ordered Hf₀.₅Zr₀.₅O₂ in Pc, #7, W–F complex (W_Hf–F_O), polar orthorhombic phase, Hf and Zr in alternate (001) planes, charge -1, spin 1, on the O site with 2 Hf and 1 Zr at a mean 2.11 Å, about C1 symmetry, nucleus: Zr with 7 O at 2.07 to 2.34 Å and 1 W at 2.81 Å, 2.81 Å from the atom with the most spin
functional: HSE06
Voronoi atomic spin population ρ: -0.094 electrons
s-orbital spin population in the atom's PAW sphere: -0.011 electrons
l = 1 component of the spin population in the atom's PAW sphere: -0.001 electrons
d-orbital spin population in the atom's PAW sphere: -0.069 electrons

amorphous In-Ga oxide (In:Ga = 1:1), O atom (neighbours In at 2.04 Å (which has 5 O), In at 2.05 Å (6 O), In at 2.16 Å (5 O)), defect-free, quenched sample 6, 1 eV broadening, energy scale calibrated to ZnO's measured peak
functional: r2SCAN with half a core hole
remark: not checked against measurements; a learned potential made the glass
absolute height of the 1st of 4 peaks in the oxygen K-edge absorption spectrum: 1.18 Mb
O K-edge XAS peak cross-section (peak 2 of 4): 0.90 Mb
O K-edge XANES intensity at the top of peak 3 of 4 (as a cross section): 0.69 Mb
O K-edge XAS peak cross-section (peak 4 of 4): 0.57 Mb

the reaction CH2C* → CH2* + C* on Ir(100)
functional: rev-vdW-DF2
remark: this method missed its lab check
activation barrier relative to the adsorbed reactant: 1.39 eV

wurtzite AlN in P63mc, Ca on Al's site next to Hf on Al's site, charge +1, spin 1/2, about C1 symmetry, nucleus: Hf with 4 N at 1.98 to 2.05 Å, part of the defect, 4.74 Å from the atom with the most spin
functional: DD-PBE0 on HSE06 geometries
Voronoi atomic spin population ρ: 0.000 electrons

a-In–Ga–Zn–O with cation ratio In:Ga:Zn = 2:1:1, In atom (bonded to 5 O; to 6 O without the defect; 2.31 Å from the defect) at an O vacancy holding one H (charge +1; as H on metal; the missing O was bonded to 3 In; nearest metals In at 1.9 Å, In at 2.1 Å, In at 2.3 Å, In at 3.1 Å and Ga at 3.3 Å)
functional: LAK on r2SCAN geometries
remark: such values missed their lab check, which had only other elements; a learned potential made the glass
¹¹⁵In quadrupole coupling C_Q (eQV_zz/h): 221 MHz

amorphous ternary oxide containing indium and gallium in a mole ratio of 2 to 1, O atom (of a hydroxyl; neighbours Ga at 2.09 Å (which has 6 O), In at 2.14 Å (4 O), In at 2.26 Å (6 O); H at 0.990 Å; 0.99 Å from the defect) at two interstitial H from a split H2 (charge 0; as one H on metal and a hydroxyl; the metals nearest to either H are In at 1.8 Å, Ga at 2.6 Å, In at 2.7 Å, In at 2.7 Å and In at 2.8 Å)
functional: LAK on r2SCAN geometries
remark: such values missed their lab check; a learned potential made the glass
C_Q (e²qQ/h) of ¹⁷O: -4.71 MHz
electric field gradient asymmetry parameter: 0.20

W on Ga's site with added H near the interface of amorphous SiO2 on amorphous InGaZnO4, 2.7 Å into the amorphous InGaZnO4 from interface 1
functional: r²SCAN
remark: one site in one model; one charge is only metastable; the glass itself may hold the carrier; the passivant doesn't stay bonded at the defect; includes a wider rearrangement of the stack; an unsure charge correction; not checked against measurements
Et − Ev (+4/+2), a-InGaZnO₄: 2.26 eV

one Si atom on free-standing graphene with a six-atom hole (one ring) whose 6 rim atoms are replaced by O
functional: RPBE-D3(0) on r2SCAN+rVV10 geometries
remark: barely checked against measurements; bonds of the sheet break open
lowest-energy-site energy relative to adsorption on the pristine layer: -2.06 eV

HNMe2 adsorbed on bare Ge(111), with adatoms and rest atoms (2×2), coverage 0.60 per nm², intact
functional: r2SCAN+rVV10
remark: this method missed its lab check
adsorbate binding energy Eb (more negative = stronger binding): -0.80 eV

MgO, vacancy–Ti complex (V_O–Ti_Mg), charge -1, spin 3/2, about C4v symmetry, nucleus: Mg with 5 O at 2.12 to 2.13 Å, 3.92 Å from the atom with the most spin
functional: r2SCAN on HSE06 geometries
remark: the isotropic part lacks core polarization
²⁵Mg isotropic hyperfine coupling constant: 6.49 MHz
²⁵Mg axial hyperfine parameter b (A∥ = a + 2b): 0.28 MHz

cubic BAs, As-site I (I_As), with the pure elements as reservoirs
functional: r2SCAN with HSE06 band edges
remark: not checked against measurements
formation energy ΔEf with the Fermi level at the center of the bandgap: 5.76 eV
ground-state defect charge for EF − EV = Eg/2: 1 e

monoclinic ZrO2 in P21/c, W on Zr's site, charge 0, spin 1, about C1 symmetry
functional: r2SCAN on HSE06 geometries
sum of O atomic spin populations: 0.43 electrons
sum of W atomic spin populations: 1.46 electrons
sum of Zr atomic spin populations: 0.11 electrons

low-cristobalite SiO₂(101) (single-silanol coverage: 4.9 nm⁻²), band of the O-H stretch of hydrogen-bonded OH bonded to Hf and Si (one mode per cell) at the reacting site before the step O-HfCl3* + H2O2 → O-HfCl2(OOH)* + HCl (earlier: HfCl4 binds at O-H and loses Cl as HCl), 1.6 nm² cell
functional: GGA-PBEsol
remark: such values missed their lab check in r2SCAN+rVV10
harmonic frequency: 3267 1/cm

rutile GeO₂ in P4₂/mnm, #136, O-site N (N_O), net spin 1 μB at charge +2 and 0 μB at charge +1, in a metastable form at charge +2
functional: DD-r2SCAN
remark: one charge is never the lowest (negative U)
ΔQ in the one-dimensional configuration coordinate diagram (+2/+1): 3.22 amu^½ Å
largest shift in atomic position between the relaxed +2 and +1 charge states: 0.40 Å

adsorbate-free Ru(0001), band of the symmetric Ru-C stretch of CH3 bonded to three Ru (one mode per cell) at the reacting site after the step AlMe2(OiPr) → AlMe(OiPr)* + Me*, 1.0 nm² cell
functional: GGA-PBEsol
remark: the product may have lower forms
average length of the stretching bonds: 2.238 Å

gas-phase ligand exchange MoO2(acac)2 + Al(CH3)2Cl → MoO2(acac)Cl + Al(acac)(CH3)2, acac: acetylacetonate
functional: transition-state theory with Eckart tunneling on ωB97M-V//ωB97X-D3(BJ)
remark: not checked against measurements; overstated, as the saddle lies below the reactants
log10 of the bimolecular rate constant in cm³/(molecule·s) at 100 °C (high-pressure limit): -9.6
log10 of the bimolecular rate constant in cm³/(molecule·s) at 200 °C (high-pressure limit): -9.7
log10 of the bimolecular rate constant in cm³/(molecule·s) at 300 °C (high-pressure limit): -10.5
log10 of the bimolecular rate constant in cm³/(molecule·s) at 400 °C (high-pressure limit): -11.2

amorphous In-Ga-Zn oxide (In:Ga:Zn = 3:2:1), Ga atom (neighbours O at 1.81, 1.85, 1.98 and 2.30 Å; H at 1.66 Å; nearest metal In at 3.26 Å; 1.66 Å from the defect) at an O vacancy holding one H (charge -1; as H on metal; the missing O was bonded to 2 In, 1 Ga and 1 Zn; nearest metals Zn at 1.8 Å, Ga at 2.0 Å, In at 2.2 Å, In at 2.6 Å and In at 3.3 Å)
functional: HSE06 ΔSCF on r2SCAN geometries
remark: not checked against measurements; a learned potential made the glass; it may ionize in a larger cell; metals trap two of the electrons, and in HSE06 such forms are almost never as stable as charge +1; includes a lasting rearrangement of the glass; without the cell's charged background, about 0.2 eV higher per unit of positive charge
Ga 2p chemical shift in binding energy, referenced to the average of all Ga sites in the defect-free film: 0.18 eV

the transition state of the gas-phase protolysis Hf(N(CH3)2)3Cp + CH3OH → Hf(N(CH3)2)2(CH3O)Cp + HN(CH3)2, singlet path
functional: ωB97X-D3(BJ)
imag. freq. (abs. value): 222 1/cm
Hirshfeld fragment charge (first reactant): 0.00 e

bare anatase TiO2(101), C atom (bonded to 3 H and Si; one of 3 alike) of intact adsorbed SiMe3Cl, coverage 0.86 per nm²
functional: r2SCAN on r2SCAN+rVV10 geometries
remark: at best metastable, as a reacted form is lower
ground-state Bader charge of C: -0.73 e
q_Bader(C) with the core hole (hole charge included): -1.40 e
ΔN_Bader of the adsorbate (core-hole state minus ground state, overestimates charge transfer): 0.07
difference between the highest and lowest initial-state C 1s shifts of like atoms: 0.28 eV

monoclinic HfO₂ in P2₁/c, #14, vacancy–Si complex (V_O–Si_Hf), on the O site with 3 Hf neighbours at a mean 2.08 Å, net spin 0 μB at charge -2 and 1 μB at charge -3, in a metastable form at charge -3
functional: HISS
remark: a lower electronic state was found; it has rearranged away from the named sites; one charge is never the lowest (negative U); such values missed their lab check
Franck–Condon shift dFC in charge state -2, from the geometry of charge state -3: 1.20 eV
S (q = -2, from the q = -3 geometry): 49
effective vibrational energy ħΩ of the charge -2 state along the -2/-3 configuration coordinate: 20 meV
Franck–Condon shift dFC in charge state -3, from the geometry of charge state -2: 0.95 eV
S (q = -3, from the q = -2 geometry): 39
effective vibrational energy ħΩ of the charge -3 state along the -2/-3 configuration coordinate: 19 meV

BiSbTe₃ in P2/m, #10, Te-site As (As_Te), an ordered alloy, on the 2n site with 1 Sb + 2 Bi neighbours at a mean 3.04 Å, in the growth that favours it most, with chemical potentials relative to the elements of 0 eV for As and -0.2 eV for Te
functional: r2SCAN+rVV10 with HSE06 band edges + a hydrogenic model with r2SCAN's band mass
remark: an unsure finite-size correction; not checked against measurements
defect formation energy at the valence band maximum (q = 0): 0.67 eV

H_i defect in amorphous In-Hf oxide, cation ratio In:Hf = 5:1, mean over sites
functional: HSE06
remark: a learned potential made the glass; probably too shallow; leaves out levels buried in the valence band, so may be too shallow
position of the filled H Kohn–Sham state relative to the CBM at charge -1: -2.03 eV

Zn ad-cluster of 6 atoms on Al(111), lowest form found, unreacted with the surface
functional: RPBE
remark: the same calculation in r2SCAN+rVV10 missed its lab check; a larger cell may hold a lower, longer shape
binding energy per atom relative to isolated adatoms (positive = bound): 0.22 eV
E_detach (one atom to an isolated adatom): 0.29 eV
per-atom energy with the bulk metal as zero: 0.10 eV
average binding energy per atom of the supported cluster, free-atom reference (positive = bound): 0.64 eV
ΔE of fission into supported clusters of size 4 and 2: 0.40 eV
ΔE of fission into supported clusters of size 3 and 3: 0.39 eV

Si0.5Ge0.5(100), with OH on each dimer's Si and H on its Ge, on alternate sides of the row, F atom (in F6Mo; bonded to Mo, and to Si of the surface) of reacted MoF6 (split into F5Mo (on Ge) and F (on Si)), coverage 0.82 per nm²
functional: r2SCAN on r2SCAN+rVV10 geometries
remark: one random arrangement of the alloy; other products may be lower
ground-state Bader charge of F: -0.87 e
q_Bader(F) with the core hole (hole charge included): -0.10 e
ΔN_Bader of the adsorbate (core-hole state minus ground state, overestimates charge transfer): 0.22

*MoOF₄ → *MoOF₃ + *F on Mo(110) predosed with fluorine to 10.7 atoms nm⁻², 1.12 nm² cell
functional: r2SCAN+rVV10//rev-vdW-DF2
remark: the same calculation in rev-vdW-DF2 missed its lab check on clean surfaces' barriers; the layer has a lower arrangement that the search missed; the layer rearranges into a higher form than its reference, and a lower one may exist
apparent activation barrier, referenced to the gas-phase reactant: -2.87 eV
TS energy shift, covered minus clean surface, gas-referenced: 1.23 eV

a bilayer of MoSSe (Se-Mo-S from the bottom) on MoSSe (S-Mo-Se from the bottom) sliding from AbA BcB to AbA CaC stacking, under a vertical pressure of 1 GPa, sites lettered from the bottom, anions in capitals
functional: rev-vdW-DF2
remark: not checked against measurements; sensitive to the choice of valence shells
barrier height along the sliding path: 21.45 meV per unit cell
activation energy per unit area for layer sliding: 2.377 meV/Å²
maximum interlayer shear stress: 644 MPa

vacuum-separated HfO₂ (101) slab containing 6 cation planes and constructed from the tetragonal structure (space group P42/nmc), indexed on a 3.6 × 3.6 × 5.2 Å cell, with 2 H2O taken up on each face, doped with 1 Si for Hf per 45 Å² cell, dopants in the second cation layer at the face with the lower vacuum level before doping
functional: PBEsol on r2SCAN+rVV10 geometries
remark: not checked against measurements
ΔE_sol (reactant α-cristobalite, product m-HfO₂): 0.434 eV per Si

reaction TiCpCl3* → TiCl3* + (Cp)* on Si/Ti-terminated C54-TiSi2(131) (axes a < b < c)
functional: harmonic transition-state theory on RPBE//rev-vdW-DF2
remark: it probably has a faster way to split; DFT didn't follow the whole path
log10(k1/s⁻¹), forward step, T = 200 °C: 0.6
log10(k1/s⁻¹), forward step, T = 300 °C: 2.8
log10(k1/s⁻¹), forward step, T = 400 °C: 4.4
lg(k_rev/s⁻¹) at 300 °C, site-normalised, unit coverages: -12.7
log₁₀ of the surface reaction probability per collision from the gas phase at 300 °C: -7.6

amorphous Ga-Zn oxide (Ga:Zn = 1:2), Ga atom (bonded to 4 O; to 5 O without the defect; 2.18 Å from the defect) at an O vacancy with one H 2.1 Å away (charge +1; as H on metal; the missing O was bonded to 3 Ga; the metals nearest to the vacant site are Ga at 1.9 Å, Ga at 2.2 Å, Ga at 2.4 Å, Zn at 2.6 Å and Zn at 2.7 Å)
functional: r²SCAN
remark: such values missed their lab check; a learned potential made the glass
⁷¹Ga C_Q: -12.6 MHz
electric field gradient asymmetry parameter: 0.33

cubic Y₂O₃ in Ia-3, #206, Y-site Zn (Zn_Y), charge +1, spin 1, on the Y site with 6 O at a mean 2.28 Å, about C2 symmetry, nucleus: O with 3 Y at 2.26 to 2.36 Å, with the most spin, mean of 2 alike
functional: HSE06
remark: a lower, rearranged state exists
l = 1 component of the spin population in the atom's PAW sphere: 0.661 electrons

[Ga(C₆H₆NO₆)(H₂O)₂]⁰(aq), octahedral, singlet, ligand bound by 1 amine N and 3 carboxyl O; ligand, in any protonation state: nitrilotriacetate
functional: B3LYP-D4/C-PCM with no outer waters
shortest Ga–ligand bond distance among the carboxyl O donors: 1.950 Å
maximum Ga–O(carboxyl) bond distance: 1.962 Å
bond distance between the gallium centre and the ligand's amine N atom: 2.116 Å
distance from Ga to the nearest coordinated water oxygen: 2.000 Å
maximum Ga–O distance to coordinated water: 2.073 Å

protonolysis reaction TaI₅(g) + HBr(g) → TaBrI₄(g) + HI(g)
functional: ωB97M-V//ωB97X-D3(BJ)
remark: this method missed its lab check on activation energies
singlet TS enthalpy relative to isolated reactants (T = 298 K): 14.8 kJ/mol